According to PBE, V3Fe12Al (P-6m2) has a lattice parameter along the a axis of 5.058 Å and a c-axis length of 8.359 Å.